Relaxed structures from a DFT study of the aqueous cleavage of the Si-F bond of SiH3-F by water (helped by HF); 3 further explicit waters

They can include metastable forms and fragments. Learned potentials proposed many of the starting structures.

The products' complex (2 F, 12 H, 4 O and 1 Si atoms, singlet), relaxed in B3LYP-D4 in a continuum of water:
19
pbc="F F F"
Si -1.092 2.349 -0.938
F -2.232 -1.014 0.138
O 1.306 0.194 1.653
F 1.167 -2.759 -0.865
O -0.362 -1.959 1.284
O 1.531 -0.392 -1.043
O -0.946 0.756 -1.397
H -0.236 3.12 -1.866
H -0.623 2.536 0.459
H -2.502 2.798 -1.04
H 0.864 1.046 1.806
H 2.023 0.155 2.306
H 0.15 -2.439 0.596
H 0.22 -1.197 1.531
H -1.423 -1.439 0.656
H 1.625 -0.119 -0.099
H 0.667 0.012 -1.308
H 1.34 -1.742 -0.983
H -1.475 0.094 -0.89
